First-principles data

* orthorhombic In2GaSb3 (space group C2221): PBE energy relative to the ordered I-4m2 structure -5.926 meV per atom
* orthorhombic HfCoNiSi2 (space group F222), F222 order: PBEsol (remark: doubtful: it includes the strain energy of another functional's geometry) energy relative to the ordered I-4m2 structure -4.758 meV per atom
* tetragonal CsRbPdHgI6 (space group P42/mmc): optB88-vdW (remark: doubtful: it includes the strain energy of another functional's geometry) energy relative to the ordered I-4m2 structure -0.324 meV per atom
* orthorhombic Hg3SeTe2 (space group C222): Stillinger-Weber (force field) energy relative to the ordered I-4m2 structure -1.116 meV per atom
* orthorhombic Cd2HgTe3 (space group C222): MACE-MPA-0 (machine-learned potential) energy relative to the ordered I-4m2 structure -0.026 meV per atom
* In3PAs2 (space group C2221): PBE0 (remark: doubtful: it includes the strain energy of another functional's geometry) energy relative to the ordered I-4m2 structure -1.764 meV per atom
* orthorhombic Al3As2Sb (space group C222): PBEsol+D3 (remark: doubtful: it includes the strain energy of another functional's geometry) energy relative to the ordered I-4m2 structure -0.859 meV per atom
* orthorhombic Ga3As2Sb (space group F222), Imm2 order: PBEsol energy relative to the ordered I-4m2 structure -0.002 meV per atom
* orthorhombic HfSnS4 (space group I212121): HSE06 (remark: doubtful: it includes the strain energy of another functional's geometry) energy relative to the ordered I-4m2 structure -4.712 meV per atom
* orthorhombic GeSc2Te4 (space group Cccm): PBE0 (remark: doubtful: it includes the strain energy of another functional's geometry) energy relative to the ordered I-4m2 structure 7.545 meV per atom
* orthorhombic Al2BP3 (space group C2221), C2221 order: PET-OMAD-S (machine-learned potential) energy relative to the ordered I-4m2 structure -76.18 meV per atom
* orthorhombic Ti3Pt3Ge2Si (space group C2221): r2SCAN (remark: doubtful: it includes the strain energy of another functional's geometry) energy relative to the ordered I-4m2 structure -1.306 meV per atom
* orthorhombic In3Sb2As (space group C2221): PBEsol (remark: doubtful: it includes the strain energy of another functional's geometry) energy relative to the ordered I-4m2 structure -6.627 meV per atom
* tetragonal Zn3SeTe2 (space group I-4m2), Imm2 order: PBEsol energy relative to the ordered I-4m2 structure -0.019 meV per atom
* orthorhombic In2AlSb3 (space group C222): PET-OMat-S (machine-learned potential) energy relative to the ordered I-4m2 structure -1.687 meV per atom
* Ga3P2As (space group C222): PBEsol energy relative to the ordered I-4m2 structure -0.441 meV per atom